Simulation summary

Crystal & Space group & Case & Theory & Remark & Result \\
\hline
zinc-blende indium phosphide & - & B_In defect & r²SCAN+rVV10 with HSE06 band edges & - & stable dopant charge state q (the only one) 0.00 e \\
Y3Pd2 & R-3 & r2SCAN structure & r²SCAN with spin–orbit coupling + Boltzmann transport with a constant relaxation time & the same calculation in r2SCAN missed its lab check on Hall coefficients for a constant mean free path; a lower, magnetic state may exist & 295 K ordinary Hall coeff. (low field, B along a, − for electrons, + for holes) -3.28 ×10⁻¹⁰ m³/C; low-field ordinary Hall coefficient R_H at 295 K for B ∥ c 0.693 ×10⁻¹⁰ m³/C; directionally averaged low-field Hall coefficient R_0 at T = 295 K -1.96 ×10⁻¹⁰ m³/C \\